PBEsol gives HfCo2Si2 in I4/mmm a V/N of 13.0 Å³ per atom.